First-principles data

COOH on Cp-precovered Rh(211) (1.7 Cp/nm²), 1.78 nm² surface supercell by RPBE//rev-vdW-DF2 (remark: the same calculation in rev-vdW-DF2 missed its lab check on clean surfaces; the search may have missed a lower arrangement of the layer) => formation energy (against H2O(g), CH4(g) and H2(g)) 1.64 eV
Ta/Os(0001) (single adatom, B step, triangular microfacet) by PBEsol (remark: the same calculation in r2SCAN+rVV10 missed its lab check on metal adatoms) => adsorption energy at the step's foot, from the free atom (negative if bound) -9.394 eV
PtAl2 [Fm-3m], Cl on Al's site by RPBE (remark: not checked against measurements) => formation energy relative to that of Cl's most stable site (extreme Pt-rich limit, where a native defect costs no energy) 0.62 eV
(101) face of alpha-cristobalite SiO2 with 2.4 O-bound trimethylsilyl groups and 2.4 OH groups per square nanometre, N atom (in a molecule with no bond to the surface; bonded to 2 C) of intact adsorbed 1,2,4-triazole, coverage 0.61 × 10¹⁴ cm⁻² by r2SCAN ΔSCF on r2SCAN+rVV10 geometries (remark: not checked against measurements; one of several forms of this termination) => core-level N 1s binding-energy shift (relative to N bonded to 2 C in gaseous triazole) -0.97 eV, initial-state part of the N 1s shift (relative to N bonded to 2 C in gaseous triazole) -0.01 eV, final-state (screening) part of the N 1s shift (relative to N bonded to 2 C in gaseous triazole) -0.96 eV
amorphous oxide with a metal composition of In:Ga:Zn = 2:1:2, O atom (bonded to 2 In, 1 Ga and 1 Zn; 3.39 Å from the defect) at an O vacancy with one H 3.2 Å away (charge -1; as H on metal; the missing O was bonded to 1 In, 1 Ga and 2 Zn; the metals nearest to the vacant site are Ga at 1.5 Å, In at 1.9 Å, Zn at 2.2 Å, In at 3.0 Å and In at 3.6 Å) by r2SCAN (remark: not checked against measurements; a learned potential made the glass; metals trap two of the electrons, and in HSE06 such forms are almost never as stable as charge +1; without the cell's charged background, about 0.2 eV higher per unit of positive charge; with the core hole its sign may differ) => initial-state O 1s binding-energy shift (relative to its element's mean in the defect-free film) 0.24 eV, initial-state O 1s binding-energy shift (relative to the same atom without the defect) 0.29 eV
CH3CH(CH3)OH adsorbed on Ru(0001) precovered with 1.3 cod per nm², 1.59 nm² cell, cod: 1,5-cyclooctadiene by optB88-vdW//rev-vdW-DF2 (remark: the same calculation in rev-vdW-DF2 missed its lab check on clean surfaces; the clean surface's cell may differ in width) => change in adsorption energy from the clean surface (positive if weaker) 0.16 eV
gallium arsenide GaAs [F-43m], interstitial H at the As-core 90° Lomer dislocation, Burgers vector 1/2⟨110⟩, line along ⟨110⟩, glide plane (001), core structure: 5/7 ring, one defect per 16.0 Å of line by r2SCAN (remark: the crystal between the cell's cores is strongly sheared) => distance from H to its nearest atom (at the core, charge -1) 1.59 Å, Löwdin charge of H (at the core, charge -1) -0.13 e, distance of its best site from the core's centre (charge -1) 1.5 Å, excess Voronoi volume of its best site in the clean core (charge -1) 12.9 %
H-passivated Ge(100)-2×1 surface made up of H–Ge–Ge–H dimers, band of the symmetric N-C stretch of CH3 bonded to N (3 modes per cell) at the reacting site after the step Ge-H* + Hf(NMe2)4 → Ge-Hf(NMe2)3* + HNMe2, 1.3 nm² supercell by rev-vdW-DF2 (remark: the product may have lower forms) => mean length of the stretching bonds 1.455 Å
aqueous cleavage of the Si-O bond of Si(OH)3-OPO(OH)2 (a cluster model of phosphosilicate glass) by OH⁻ with N(CH3)4⁺, associative mechanism, 3 additional explicit waters, preformed etchant complex at 1 mol/L by ωB97M-V/C-PCM//B3LYP-D4 (remark: this method missed its lab check) => Gibbs energy of the reactant complex relative to the separated reactants (25 °C) -109.8 kJ/mol, Gibbs energy of the first transition state relative to the separated reactants (Si-O forms and H transfer, 25 °C) -54.2 kJ/mol, Gibbs energy of the intermediate relative to the separated reactants (adduct, 25 °C) -73.9 kJ/mol, Gibbs energy of the second transition state relative to the separated reactants (Si-O breaks, 25 °C) -59.5 kJ/mol, Gibbs energy of the product complex relative to the separated reactants (25 °C) -103.2 kJ/mol
beta-Si3N4 [P63/m], Al on Si's site next to B on Si's site, in its lowest form at each charge by DD-r2SCAN (remark: not checked against measurements) => relaxation volume (charge -1, Fermi level at the valence band top) -1.9 Å³, relaxation volume (charge -1, Fermi level at the conduction band bottom) -4.2 Å³
interstitially incorporated Ag in amorphous ZrSiO4, q = +1 e, averaged over the simulation cells by DD-PBE0 on r2SCAN geometries (remark: not checked against measurements; a learned potential made the glass) => barrier to migrate 10 Å from its lowest site 1.67 eV
clean (100) surface of TiN, surface Ti atom (bonded to 5 N, and to C of the adsorbate; 0.1 Å below the adsorbate-free surface's top heavy atom; one of 4 alike) beside reacted CF (split into C (on N and Ti) and F (on Ti)), coverage 0.86 × 10¹⁴ cm⁻² by r2SCAN ΔSCF on r2SCAN+rVV10 geometries (remark: its lab check passed, but had no case like this; other products may be lower) => core-level Ti 2p3/2 binding-energy shift (relative to the substrate's own line) 0.17 eV, initial-state part of the Ti 2p3/2 shift (relative to the substrate's own line) 0.23 eV, final-state (screening) part of the Ti 2p3/2 shift (relative to the substrate's own line) -0.06 eV
α-Al2O3 [R-3c], N on O's site, net spin 1 μB at charge +2 and 0 μB at charge +1 by r2SCAN (remark: the spin is unsure; this method missed its lab check) => transition level above valence band (+2/+1) 0.34 eV, transition level below conduction band (+2/+1) 6.81 eV
bare MgO(100), surface Mg atom (bonded to 5 O; 2.2 Å below the adsorbate-free surface's top heavy atom) beside intact adsorbed Mo(CO)6, coverage 0.71 per nm² by PBEsol ΔSCF on r2SCAN+rVV10 geometries (remark: its lab check passed, but had no case like this; its calibration, in a metal, may not carry over; a bond of the surface opens) => core-level Mg 2p3/2 binding energy (from the vacuum level of the adsorbate-free surface, calibrated to one measured line) 53.44 eV
Si(110):H (1 H per top Si), etch step (*Si)(*SiH)Si(OH)2 + H2O(g) + NH3(g) → (*Si)Si(OH)3 + *SiH2 + NH3(g) (H2O breaking the Si-Si chain bond, with NH3 as the proton's relay; once the site has reacted with 1 H2O), 1.25 nm² supercell by r2SCAN+rVV10 (remark: not checked against measurements; other bonds change too) => reaction energy (from the separated reactants to the separated products) -0.34 eV, reaction energy (from the separated reactants to the adsorbed products, before desorption) -0.48 eV, desorption energy of the gaseous product 0.13 eV
Pd_6 cluster on the clean distorted cubic TaN(100) surface, lowest-energy geometry found, no chemical reaction with the support by RPBE (remark: the same calculation in r2SCAN+rVV10 missed its lab check; rests on an intact structure that is metastable against reacting with the surface; this method wrongly makes the bulk metal magnetic; a soft, vacancy-free slab, unlike the real crystal) => energy per atom relative to the bulk metal 0.15 eV
bare monoclinic HfO2(001), N atom (bonded to 2 C and Hf) of intact adsorbed HfCp(NMe2)3, coverage 0.95 per nm² by r2SCAN ΔSCF on r2SCAN+rVV10 geometries (remark: not checked against measurements; the surface is metastable, as it has a lower form; partly dissociated, with a bond stretched by over 18%; a bond of the surface opens) => core-level N 1s binding-energy shift (relative to N bonded to 2 C and Hf in gaseous HfCp(NMe2)3, a mean over 3 such atoms) -0.28 eV, initial-state part of the N 1s shift (relative to N bonded to 2 C and Hf in gaseous HfCp(NMe2)3, a mean over 3 such atoms) 0.82 eV, final-state (screening) part of the N 1s shift (relative to N bonded to 2 C and Hf in gaseous HfCp(NMe2)3, a mean over 3 such atoms) -1.10 eV
wurtzite AlN [P63mc], H–Ga defect pair (H_i–Ga_Al), charge 0, spin 1/2, about Cs symmetry, nucleus: Al with 4 N at 1.88 to 1.90 Å, 3.97 Å from the atom with the most spin, mean of 2 alike by HSE06 (remark: this charge is never the stable one) => quadrupole coupling eQVzz/h of ²⁷Al 1.77 MHz, field-gradient asymmetry η 0.34, net spin on the atom (in its Voronoi cell) 0.011 electrons, net s spin on the atom (in its PAW sphere) 0.003 electrons, net p spin on the atom (in its PAW sphere) 0.006 electrons, net d spin on the atom (in its PAW sphere) 0.002 electrons
product complex of the gas-phase protolysis Cu(P(CH3)3)Cp + HCl → Cu(P(CH3)3)Cl + CpH, multiplicity = 1 by PBE0-D3(BJ)//ωB97X-D3(BJ) (remark: not checked against measurements) => enthalpy at 298 K relative to the separated reactants -95.6 kJ/mol
Ga-Zn-O in the amorphous phase (Ga:Zn at. ratio 1:2), O atom (neighbours Zn at 1.93 Å (which has 3 O), Zn at 1.95 Å (4 O), Zn at 1.98 Å (5 O), Zn at 2.01 Å (4 O); 2.67 Å from the defect) at an O vacancy holding one H (charge -1; as H on metal; the missing O was bonded to 1 Ga and 3 Zn; nearest metals Zn at 1.8 Å, Zn at 1.9 Å, Ga at 2.3 Å, Zn at 2.4 Å and Zn at 3.3 Å) by r2SCAN (remark: such values missed their lab check; a learned potential made the glass; metals trap two of the electrons, and in HSE06 such forms are almost never as stable as charge +1; includes a lasting rearrangement of the glass) => quadrupole coupling C_Q of ¹⁷O -1.43 MHz, field-gradient asymmetry η 0.21
gas-phase dissociation Y(NH2)(OEt)2⁻ → Y(OEt)2 + NH2⁻ by ωB97M-V//ωB97X-D3(BJ) (remark: not checked against measurements) => dissociation energy at 0 K 3.71 eV
V at the Cu Σ3 (111)[1-10] symmetric tilt GB (fcc), Γ = 1/0.66 atoms/nm² by r2SCAN (remark: this method missed its lab check) => segregation energy from a substitutional site in bulk Cu (negative if bound) (most stable site) 0.02 eV
amorphous oxide with a metal composition of In:Ga:Zn = 5:1:3, metal atom (of those within 4 Å) whose 1s level changes most at an O vacancy (charge +2) by r2SCAN ΔSCF (remark: not checked against measurements; a learned potential made the glass; most sites include a lasting rearrangement of the glass) => scatter (1σ) of the core-level Zn 2p binding-energy shift (over 13 sites where that is Zn) 0.54 eV
near-interface hydrogen interstitial in a-Al2O3/ML-WSe2, depth 0.4 Å in 1L-WSe2 (from interface 2), 1 O neighbours at q = +1, 2 Al neighbours at q = -1 by HSE06+D3(BJ) (remark: one site in one model; its depth differs with its charge; this method missed its lab check) => effective correlation energy U (charge 0) -2.49 eV
Si–Si bond rupture in aqueous medium with F⁻ as the etching species (silicon represented by the cluster SiF3–SiH(SiH3)2), 3 extra explicit H2O, [etchant] = 1 M, associative alternative to the lowest pathway found by PBE0-D3(BJ)/SMD//B3LYP-D4 (remark: this method missed its lab check; rough, as a constrained structure stands in for a saddle) => Gibbs energy barrier at 25 °C (largest rise from the reactants or any minimum reached first) 60.3 kJ/mol
Ga substituting for As near the pseudomorphic Al0.25Ga0.75As/GaAs(001) interface, 0.9 Å into the GaAs from interface 1, at a site bonded to 4 Ga, Fermi level at the VBM of GaAs, against α-Ga and grey As by HISS (remark: one site in one model; a hybrid's energy for a metal is a doubtful reference; not checked against measurements) => formation energy (charge -2) 4.27 eV
amorphous In-Ga-Zn oxide (In:Ga:Zn = 10:1:1), O atom (bonded to 3 In and 1 Ga; to 2 In and 1 Ga without the defect; 3.77 Å from the defect) at interstitial H (charge +1; as a hydroxyl; nearest metals Ga at 2.4 Å, In at 2.6 Å, In at 2.8 Å, In at 2.9 Å and Zn at 3.2 Å) by r2SCAN (remark: not checked against measurements; a learned potential made the glass; includes a lasting rearrangement of the glass; without the cell's charged background, about 0.2 eV higher per unit of positive charge; with the core hole its sign may differ) => initial-state O 1s binding-energy shift (relative to its element's mean in the defect-free film) 0.01 eV, initial-state O 1s binding-energy shift (relative to the same atom without the defect) 0.07 eV
oxygen interstitial in low-density a-InGaZnO4 with a density of 4.75 g cm⁻³ by r2SCAN (remark: a learned potential made the glass; not checked against measurements; it may sooner change its charge at most sites; a lower hop is often missed) => standard deviation over sites of the lowest single-hop barrier (charge 0, the O-O bond passes to another pair of O) 0.14 eV
amorphous La2Si2O7, reaction Si-O + H2S → Si-SH + H-O of one molecule with one Si-O bond, at one typical bond by r2SCAN+rVV10 (remark: this method missed its lab check on reaction energies; a learned potential made the glass; the search is unsure in glasses with a metal; many such bonds gave no path) => reaction energy (from the free gas and the empty glass, negative if favourable) 1.72 eV
In-Zn-O in the amorphous phase (In:Zn at. ratio 1:5), O atom (of a hydroxyl; neighbours Zn at 2.04 Å (which has 4 O), Zn at 2.06 Å (4 O), In at 2.47 Å (6 O); H at 0.989 Å; 0.99 Å from the defect) at interstitial H (charge +1; as a hydroxyl; nearest metals Zn at 2.4 Å, Zn at 2.4 Å, Zn at 2.5 Å, In at 2.7 Å and Zn at 2.7 Å), 1 eV broadening applied, energy calibrant: measured ZnO peak by r2SCAN with a full core hole (remark: such values missed their lab check; a learned potential made the glass) => onset of the O K-edge absorption (where the cross-section reaches 0.25 Mb) 533.13 eV, centroid of the O K-edge absorption (over 528 to 548 eV) 539.48 eV, peak energy of the O K-edge absorption (1st of 3 peaks) 535.4 eV, peak energy of the O K-edge absorption (2nd of 3 peaks) 538.7 eV, peak energy of the O K-edge absorption (3rd of 3 peaks) 547.1 eV
zinc-blende SiGe, Au-on-Si substitution (AuSi), an ordered alloy, charge 0, spin 1/2, about Cs symmetry, nucleus: Si with 4 Ge at 2.40 to 2.42 Å, 4.5 Å from the atom with the most spin, mean of 2 alike by HSE06 (remark: not the lowest state that a search found; the ground state is unsure; sensitive to the k-mesh; the isotropic part lacks core polarization) => isotropic ²⁹Si hyperfine coupling a -11.1 MHz, axial ²⁹Si hyperfine coupling b (A∥ = a + 2b) -1.95 MHz
magnesium zinc selenide MgZn7Se8 [F-43m], Ir-on-Mg substitution (IrMg), atomically ordered alloy by DD-RSH-CAM (remark: spin-orbit coupling matters here, and is left out; less sure for a partly filled d or f shell) => transition level above valence band (+2/+1) 0.37 eV, transition level below conduction band (+2/+1) 2.83 eV, transition level above valence band (+1/0) 0.90 eV, transition level below conduction band (+1/0) 2.30 eV, transition level above valence band (0/-1) 2.76 eV, transition level below conduction band (0/-1) 0.44 eV